Simulation summary

diamond cubic Si in Fd-3m, pair made of substitutional C and C in an interstitial position (C_Si–C_i), charge -1, spin 1/2, about C2v symmetry, nucleus: Si with 4 Si at 2.34 to 2.36 Å, 5.49 Å from the atom with the most spin, mean of 4 alike; PBEsol on HSE06 geometries; net spin on the atom (in its Voronoi cell): 0.009 electrons